Simulation summary

HF-adsorbed fluorinated w-ZnO(10-10) (rearranged, with surface F, 0.7 HF/nm²) (1.34 nm² surface cell) was studied in HSE06//r2SCAN+rVV10 (remark: a rebuilt layer, which a real surface needn't reach), where its surface-modification-induced change in vacuum level relative to the electrostatic potential at the slab center equals -0.35 eV.
the reaction Ir(Me-amd)(CO)* → Ir(CO)* + Me-amd* on Ir(111) (Me-amd: N,N'-dimethylacetamidinate) was studied in optB88-vdW//rev-vdW-DF2 (remark: this method puts whole depositions too far uphill), where its ΔE_r (each adsorbed species calculated separately) equals 0.18 eV.
Within B2GP-PLYP-D3(BJ)//ωB97X-D3(BJ), the gas-phase dissociative ionization e⁻ + AlMe2(SH) → AlMe2⁺ + SH + 2 e⁻ (remark: not checked against measurements) is found to have a thermochemical onset at 0 K of 10.26 eV.
Within HSE06, Al on Ge's site next to interstitial H in rutile GeO2 (P42/mnm) (in its lowest form at each charge) (remark: not checked against measurements) is found to have a lowest principal elastic dipole moment at charge 0 (positive sign: defect expands the lattice) of -0.4 eV, a second-largest principal component of the elastic dipole tensor for charge state 0 (positive if the defect expands the lattice) of 1.5 eV and an elastic dipole tensor, max. principal value (q = 0, > 0 for expansion) of 7.4 eV.
Within r2SCAN, an O atom (neighbours Ga at 1.82 Å (which has 4 O), Ga at 1.86 Å (5 O), Ga at 2.29 Å (5 O); 2.46 Å from the defect) at an O vacancy (charge +1; the missing O was bonded to 3 Ga; nearest metals Ga at 1.7 Å, Ga at 2.0 Å, Ga at 2.8 Å, Ga at 3.1 Å and Ga at 3.4 Å) in Ga2O3 in the amorphous state (remark: not checked against measurements; a learned potential made the glass; it may ionize in a larger cell; this form is never the stable one in HSE06) is found to have an isotropic hyperfine interaction constant of the ¹⁷O nucleus of -72.8 MHz, a smallest-magnitude principal value of the ¹⁷O hyperfine tensor of -65.3 MHz, a principal value of A(¹⁷O) with the second-largest magnitude of -65.5 MHz and a ¹⁷O hyperfine tensor eigenvalue of greatest magnitude of -87.7 MHz.
Within r2SCAN, an O atom (bonded to 3 In and 1 Zn; 2.85 Å from the defect) at an O vacancy (charge 0; the missing O was bonded to 2 In and 2 Zn; nearest metals In at 1.5 Å, Zn at 2.3 Å, In at 2.3 Å, Zn at 3.3 Å and Ga at 3.4 Å) in amorphous InGaZnO4 of low density (5.24 g/cm³) (remark: such values missed their lab check; a learned potential made the glass) is found to have a NQCC C_Q for ¹⁷O of 2.70 MHz and a η_Q of 0.27.
O dopant on the N sublattice at the (21-30)-plane 180° domain wall in wurtzite AlN (wall: IDB*, kink spacing: 2½ cells, step: motion of these kinks, biaxial strain normal to polar axis: +4%, defect charge: +1, wall area per defect: 83 Å²) was studied in r2SCAN+rVV10 (remark: not checked against measurements; uncorrected for its images' field, which can attract the wall), where its trapping energy of the defect at the domain wall, positive if attractive equals 0.101 eV and its unsigned energy difference of the defect between the two domains equals 0.000 eV.
an isolated pair of neutral N and Xe atoms (lowest electronic state found) was studied in scalar-relativistic r2SCAN, where its gap from the lowest to the next electron configuration found with the atoms 0.9 Å apart equals 0.05 eV, its gap from the lowest to the next electron configuration found with the atoms 2 Å apart equals 0.36 eV and its gap from the lowest to the next electron configuration found with the atoms 2.2 Å apart equals 0.69 eV.
Within scalar-relativistic r2SCAN, the V–Os pair (neutral atoms, isolated) (lowest-energy electronic state found) is found to have a highest occupied orbital eigenvalue ε_H at 1.3 Å of -3.36 eV, a highest occupied orbital eigenvalue ε_H at 1.4 Å of -3.38 eV, a highest occupied orbital eigenvalue ε_H at 1.5 Å of -3.37 eV, a highest occupied orbital eigenvalue ε_H at 1.6 Å of -3.38 eV and a highest occupied orbital eigenvalue ε_H at 1.8 Å of -3.44 eV.
gaseous W(CO)3(PH3) (name: tricarbonyl(phosphine)tungsten) was studied in ωB97M-V//ωB97X-D3(BJ) (remark: not checked against measurements), where its ionization energy without geometry relaxation equals 7.45 eV, its electron affinity (vertical) equals 1.29 eV, its adiabatic electron affinity E_ea equals 1.41 eV and its anion vertical detachment energy equals 1.50 eV.
the gas-phase bond fission of TiClI yielding TiCl + I was studied in B2GP-PLYP-D3(BJ)//ωB97X-D3(BJ) (remark: not checked against measurements), where its BDE at 0 K equals 3.70 eV.
thermal atomic layer deposition of Mo on Mo(111) from MoOCl4 and CH3OH, with MoOCl4 dosed first (doses: 10 Pa for 2 s then 100 Pa for 10 s, with 5 s purges) was studied in a mean-field microkinetic model on r2SCAN+rVV10//rev-vdW-DF2 (worse than guessing on published processes) (remark: this model missed its lab check; saturation is unsure, as dense layers rebuild the surface; no growth of Mo, with solid MoO2 favoured; that may be false, as this functional puts deposition too far uphill), where its net Mo GPC at 200 °C equals 0.00 atoms/nm².
An N atom (bonded to 2 N, and to Hf of the surface) of intact adsorbed benzotriazole on HfO2 (amorphous, 6.7 surface OH per nm²) (adsorbed at a surface density of 0.84 × 10¹⁴ per cm²) was studied in HSE06 ΔSCF on r2SCAN+rVV10 geometries (remark: its lab check passed, but had no case like this; one small patch, and a learned potential made the glass; less sure, as electrons probably drifted into a level that the hole pulls down), where its N 1s XPS binding energy referred to the vacuum level of the surface before adsorption and calibrated to a single measured peak equals 405.72 eV.
Within r2SCAN+rVV10//rev-vdW-DF2, CHCHO* → C2H2* + O* on Rh(111) (remark: not checked against measurements; the slab's lower magnetic state isn't used) is found to have a ΔE_r (each adsorbed species calculated separately) of -0.38 eV.
Within ωB97M-V//ωB97X-D3(BJ), the gas-phase dissociation SiMe2(NHtBu)⁺ → SiMe(NHtBu) + CH3⁺ (remark: not checked against measurements) is found to have an energy change on dissociation at 0 K of 6.37 eV.
H_C in diamond (carbon) (neutral, off-center H, 1 unpaired electron) was studied in PBEsol (remark: its small supercell probably lowers the symmetry; from a small supercell, whose images affect the defect strongly), where its d(H–C) for the nearest C atom among the neighbours of H and of its original site equals 1.08 Å, its radial force constant for the shortest H–C contact (counting C atoms neighbouring H or its unrelaxed site) equals 29.4 eV/Å², its hydrogen–carbon separation (2nd closest C atom neighbouring H or its initial position) equals 1.93 Å, its spring constant for stretching between hydrogen and the 2nd closest carbon atom adjacent to it or to its initial position equals 1.3 eV/Å², its H–C distance for the 3rd nearest C atom among the neighbors of H and of its initial site equals 1.95 Å and its longitudinal spring constant between hydrogen and its 3rd nearest carbon atom among the neighbors of its relaxed and initial positions equals 0.8 eV/Å².
Within transition-state theory on HSE06-D3(BJ)//r2SCAN+rVV10, the reaction Mo(CO)6 → Mo(CO)5* + CO at a full inhibitor layer of acetylacetone (enol) (bound by Hacac + NH2* → C5H7O2* + NH3; 3.4 per nm²) on a-Si3N4 with 4.3 NH2/nm² and 4.3 NH/nm² (1.16 nm² supercell, gas pressure 10 Pa) (remark: not checked against measurements; from a constrained structure, not a true saddle; its edge-sharing tetrahedra may be unusually reactive; one patch of a glass that a learned potential made; the final products' energy is unknown; the slab has a lower form; with estimated vibrations) is found to have a log10 of the site-normalized net reaction rate in s⁻¹ at 150 °C, with competing channels neglected of -70.5, a log10 of the site-normalized net reaction rate in s⁻¹ at 250 °C, with competing channels neglected of -57.1 and a log10 of the site-normalized net reaction rate in s⁻¹ at 350 °C, with competing channels neglected of -47.9.
h-BN-like Al0.75Sc0.25N with 16.7% Ga substitution on the cation sublattice, layers constrained to be planar (pinned to the wurtzite polymorph's (0001) surface mesh, biaxial in-plane strain of -1%, cation disorder from a single Al28Sc12Ga8N48 SQS) was studied in r2SCAN+rVV10, where its crystal volume per cation-sublattice site equals 20.43 Å3, its c/a ratio equals 1.446 and its (σ_xx + σ_yy)/2 with z along the plane normal, tensile positive equals -33.7 GPa.
A C atom (bonded to 2 C and O) of intact adsorbed hexafluoroacetylacetone (enol) on clean Si(100)-p(2×2) with buckled dimers (adsorbed at a surface density of 0.85 × 10¹⁴ per cm²) was studied in r2SCAN ΔSCF on r2SCAN+rVV10 geometries (remark: not checked against measurements; less sure, as electrons probably drifted into a level that the hole pulls down), where its BE(C 1s) minus that of C bonded to O and 2 C in H(hfac) gas with non-H neighbors at 1.23, 1.43 and 1.54 Å equals -2.76 eV and its final-state (screening) part of the C 1s shift (relative to C bonded to O and 2 C in gaseous Hhfac, 1.23, 1.43 and 1.54 Å from its heavy neighbours) equals -2.03 eV.
Within CCSD(T)//ωB97X-D3(BJ), the gas-phase dissociative ionization e⁻ + c-C4H7F → C4H7⁺ (SMILES [CH]1CCC1) + F + 2 e⁻ (parent molecule: fluorocyclobutane) is found to have a thermochemical onset at 0 K of 11.88 eV.
The reaction O-H* + MoOCl4 → O-MoOCl3* + HCl at a full inhibitor layer of acetylacetone (enol) (bound by Hacac + OH* → C5H7O2* + H2O; 3.6 per nm²), less one molecule per cell, on a-Al2O3 with an OH site density of 7.2 sites/nm² (1.11 nm² supercell) was studied in HSE06-D3(BJ)//r2SCAN+rVV10 (remark: not checked against measurements; from a constrained structure, not a true saddle; one patch of a glass that a learned potential made; the slab has a lower form), where its E_TS relative to the separated reactants equals -0.62 eV and its change in transition-state energy on inhibition, inhibited minus uninhibited, most favourable site on each surface equals 0.75 eV.
CHCHCO* → CCHCO* + H* on Co(0001) was studied in r2SCAN+rVV10//rev-vdW-DF2 (remark: not checked against measurements), where its ΔE_r (each adsorbed species calculated separately) equals 0.21 eV.
An In atom (bonded to 6 O; 3.93 Å from the defect) at interstitial H (charge +1; as a hydroxyl; nearest metals In at 2.5 Å, In at 2.5 Å, In at 2.6 Å, In at 2.7 Å and In at 2.8 Å) in In2O3 in the amorphous state was studied in r2SCAN (remark: not checked against measurements; a learned potential made the glass; without the cell's charged background, about 0.2 eV higher per unit of positive charge; with the core hole its sign may differ), where its initial-state chemical shift of the In 1s binding energy from its mean in the defect-free film equals 0.10 eV and its In 1s binding energy shift without final-state effects, relative to the same atom in the absence of the defect equals 0.04 eV.
Within PBEsol + Landauer transport, interstitial N at the asymmetric 70° grain boundary (10 -6 -4 1)/(8 -6 -2 -9) in hcp Ru (site ranked 42 of 130 from the most stable by a learned potential, 0.99 solute atoms per nm²) (remark: the same calculation in r2SCAN missed its lab check on pure metals' clean boundaries) is found to have an excess specific resistance relative to the clean boundary of 0.072 fΩ m², a RA product of 0.835 fΩ m², an average reflection probability R for electrons incident from the (10 -6 -4 1) grain of 53.9 %, an average reflection probability R for electrons incident from the (8 -6 -2 -9) grain of 59.5 % and a Landauer conductance per unit area of 0.6796 ×10¹⁵ S/m².